Simulation summary

Calculations on wolframite-type scandium niobate (P2/c, monoclinic) with r2SCAN yield a D_calc of 4.781 g cm⁻³, a mean nearest-neighbor separation of 1.944 angstrom, an a-axis lattice constant of 4.828 angstrom, a b of 5.695 angstrom, a cell parameter along the c axis of 5.101 angstrom and a lattice parameter β (conventional cell) of 91.13 deg. With r2SCAN, we obtain for lanthanum nitride (La2N) (P63mc, hexagonal) a D_calc of 6.107 g cm⁻³, a mean nearest-neighbor separation of 2.548 angstrom, an a-axis lattice constant of 3.691 angstrom, a cell parameter along the c axis of 13.45 angstrom and a La-site bond length averaged over the 3 nearest neighbours of 2.550 angstrom. Calculations on SrAg2SnS3Se (P2, monoclinic) with r2SCAN yield a D_calc of 4.985 g cm⁻³, a mean nearest-neighbor separation of 2.535 angstrom, an a-axis lattice constant of 7.242 angstrom, a b of 6.961 angstrom, a cell parameter along the c axis of 7.894 angstrom and a lattice parameter β (conventional cell) of 90.61 deg. With HSE06, we obtain for ordered Ba0.5Sr0.25Ca0.25S (Imma, orthorhombic) a D_calc of 3.801 g cm⁻³, a mean nearest-neighbor separation of 3.020 angstrom, an a-axis lattice constant of 8.685 angstrom, a b of 8.691 angstrom and a cell parameter along the c axis of 12.28 angstrom. Calculations on lithium silver chloride (LiAg2Cl3) (Cmmm, orthorhombic) with r2SCAN yield a D_calc of 4.478 g cm⁻³, a mean nearest-neighbor separation of 2.660 angstrom, an a-axis lattice constant of 5.457 angstrom, a b of 16.40 angstrom and a cell parameter along the c axis of 5.453 angstrom. With r2SCAN+D3(BJ), we obtain for InSeS (C2/m, monoclinic) a D_calc of 5.372 g cm⁻³, a mean nearest-neighbor separation of 2.532 angstrom, an a-axis lattice constant of 13.70 angstrom, a b of 3.844 angstrom, a cell parameter along the c axis of 5.334 angstrom and a lattice parameter β (conventional cell) of 96.40 deg. With r2SCAN, we obtain for Cd3SbBr3 (Pm, monoclinic) a D_calc of 4.548 g cm⁻³, a mean nearest-neighbor separation of 2.701 angstrom, an a-axis lattice constant of 7.362 angstrom, a b of 4.777 angstrom, a cell parameter along the c axis of 7.364 angstrom and a lattice parameter β (conventional cell) of 99.96 deg. Calculations on La4PdIrSn8 intermetallic (Cm, monoclinic) with r2SCAN yield a D_calc of 7.834 g cm⁻³, a mean nearest-neighbor separation of 2.879 angstrom, an a-axis lattice constant of 9.183 angstrom, a b of 9.146 angstrom, a cell parameter along the c axis of 9.391 angstrom and a lattice parameter β (conventional cell) of 104.2 deg. With r2SCAN, we obtain for AuSi4As2 (C2/m, monoclinic) a D_calc of 5.646 g cm⁻³, a mean nearest-neighbor separation of 2.400 angstrom, an a-axis lattice constant of 13.42 angstrom, a b of 3.557 angstrom, a cell parameter along the c axis of 6.139 angstrom and a lattice parameter β (conventional cell) of 112.8 deg. Calculations on tungsten tin oxide (WSn2O6) (P42/mnm, tetragonal) with r2SCAN yield a D_calc of 7.838 g cm⁻³, a mean nearest-neighbor separation of 2.011 angstrom, an a-axis lattice constant of 4.717 angstrom, a cell parameter along the c axis of 9.850 angstrom and a W-site bond length averaged over the 6 nearest neighbours of 1.994 angstrom. Calculations on Ni5Co2Pt4 intermetallic (Cm, monoclinic) with PBEsol yield a D_calc of 14.66 g cm⁻³, a mean nearest-neighbor separation of 2.491 angstrom, an a-axis lattice constant of 13.19 angstrom, a b of 3.683 angstrom, a cell parameter along the c axis of 5.747 angstrom and a lattice parameter β (conventional cell) of 104.7 deg. With r2SCAN, we obtain for PtPd2Sn intermetallic (P4/mmm, tetragonal) a D_calc of 13.53 g cm⁻³, a mean nearest-neighbor separation of 2.826 angstrom, an a-axis lattice constant of 3.997 angstrom, a cell parameter along the c axis of 4.048 angstrom and a Sn-site bond length averaged over the 12 nearest neighbours of 2.838 angstrom.